Computed values

r2SCAN+rVV10 gives initially bare Si(111), with adatoms and rest atoms (2×2), after adsorbing 5.9 HF per nm² (1.53 nm² cell) (remark: a rebuilt layer, which a real surface needn't reach) a mean Bader charge (added H bonded to 1 Si) of -0.64 e and a mean H-Si bond length (added H bonded to 1 Si) of 1.492 Å.
DFT-r2SCAN gives a substitutional tungsten dopant (WC) in cubic diamond (C) (total magnetic moment 2 μB for q = 0 and 1 μB for q = -1) (remark: such values missed their lab check) an emission width at 0 K (electron capture at charge 0) of 0.11 eV and an emission width at 0 K (hole capture at charge -1) of 0.12 eV.
r2SCAN+rVV10 gives the etch step (*O)SiF3 + H(g) → *O• + SiHF3(g) (H• breaking the last Si-O back bond, from the Si side; once the site has reacted with 1 HF) on low-quartz SiO2 (0001) surface covered with geminal silanols at 9.7 OH groups per nm² (periodic slab with a lateral area of 1.44 nm²) a computed gap of the thin slab with its surface states (before the step) of 6.26 eV, a computed gap of the thin slab with its surface states (at the transition state) of 1.22 eV and a computed gap of the thin slab with its surface states (after the step, with any gaseous product gone) of 1.61 eV.
r2SCAN on HSE06 geometries predicts that the carbon-germanium pair (CN–GeAl) in AlN (charge +1, spin 1/2, about Cs symmetry, nucleus: Ge with 3 N at 1.88 to 1.89 Å and 1 C at 1.89 Å, part of the defect, 1.89 Å from the atom with the most spin) has a quadrupole coupling eQVzz/h of ⁷³Ge of 38.9 MHz and a net spin on the atom (in its Voronoi cell) of -0.003 electrons.